Computed values

- Ruddlesden-Popper MnSr2O4, (100)-plane biaxial strain: +1.2%: SevenNet-l3i5 (machine-learned potential) (remark: not the ground state) E_strained − E_unstrained 2.268 meV/atom, direction-averaged in-plane stress σip (positive for tension) 2.214 GPa
- thortveitite-type Y2Si2O7, (001)-plane biaxial strain: -2%: r2SCAN meta-GGA E_strained − E_unstrained 7.165 meV/atom, direction-averaged in-plane stress σip (positive for tension) -4.452 GPa
- GaAlLi2I8 [C2], uniaxial strain ∥ [001]: +0.75%: r2SCAN meta-GGA E_strained − E_unstrained 0.039 meV/atom, longitudinal stress in uniaxial tension (+) or compression (−) 0.040 GPa
- ordered Sn0.5Ge1.5C [P3m1], (0001)-plane biaxial strain: +1.6%: PET-OMAD-S (machine-learned potential) E_strained − E_unstrained 5.503 meV/atom, direction-averaged in-plane stress σip (positive for tension) 3.226 GPa
- ordered Si0.5Ge0.5 [P-3m1], (0001)-plane biaxial strain: +1.5%: r2SCAN meta-GGA E_strained − E_unstrained 6.094 meV/atom, direction-averaged in-plane stress σip (positive for tension) 3.082 GPa
- SnGe3 [R-3m], +3% uniaxial strain along [11-20], other dimensions held: GFN1-xTB (tight binding) E_strained − E_unstrained 6.899 meV/atom, longitudinal stress in uniaxial tension (+) or compression (−) 2.655 GPa
- Al2NP [P3m1], (0001)-plane biaxial strain: +0.5%: vdW-DF2 E_strained − E_unstrained 0.492 meV/atom, direction-averaged in-plane stress σip (positive for tension) 1.047 GPa
- Mg4GeSe5 [I4/m], (001)-plane biaxial strain: +0.5%: r2SCAN meta-GGA E_strained − E_unstrained 0.486 meV/atom, direction-averaged in-plane stress σip (positive for tension) 0.726 GPa
- 3R-WS2, strained +1.5% in shear between [1-100] and [11-20]: rev-vdW-DF2 E_strained − E_unstrained 1.193 meV/atom, tangential stress 1.414 GPa
- BiSbV2O8 [P2], under biaxial strain of +4.5% in the (100) plane, other dimensions fixed: r2SCAN meta-GGA E_strained − E_unstrained 12.09 meV/atom, direction-averaged in-plane stress σip (positive for tension) 2.449 GPa
- Mg3ZnO4 [P-6m2], +3% uniaxial strain along [11-20], other dimensions held: DFT (PBEsol) E_strained − E_unstrained 5.281 meV/atom, longitudinal stress in uniaxial tension (+) or compression (−) 5.275 GPa
- CuZnPt2Ba4Sb4 [Imm2], [001] axis strained by -3%, remaining dimensions unchanged: PET-OMat-S (machine-learned potential) E_strained − E_unstrained 7.851 meV/atom, longitudinal stress in uniaxial tension (+) or compression (−) -2.830 GPa
- AlB3N4 [Cm], +0.8% uniaxial strain along [100]: GFN1-xTB (tight binding) (remark: doubtful: it relaxed to a cell whose proportions differ from the given one's by over 8%) E_strained − E_unstrained 0.141 meV/atom, longitudinal stress in uniaxial tension (+) or compression (−) 0.575 GPa
- Al2Ru [Fddd], (001)-plane biaxial strain: -3%: DFT (PBEsol) E_strained − E_unstrained 32.06 meV/atom, direction-averaged in-plane stress σip (positive for tension) -13.35 GPa
- Be4HgS5 [I-4m2], uniaxial strain ∥ [110]: -3%: DFT (PBEsol) E_strained − E_unstrained 4.012 meV/atom, longitudinal stress in uniaxial tension (+) or compression (−) -2.602 GPa
- GaAl2N2P [Cm], +2.4% biaxial strain in the (100) plane: DFT (PBEsol) E_strained − E_unstrained 13.27 meV/atom, direction-averaged in-plane stress σip (positive for tension) 6.527 GPa